| compound | symmetry | system | method | net magnetic moment μ [Bohr magnetons per atom] |
|---|---|---|---|---|
| Hf1 Re1 Se3 Te1 | P3m1, #156 | - | rVV10 | 0.15 |
| ScFe4Ga | F-43m | spins tetrahedral | HSE06 hybrid DFT | 0.00 |